- PbGeSe₂ [Cm]: LDA energy relative to the composition-weighted average of GeSe and PbSe in their R3̄m forms 41.26 meV atom⁻¹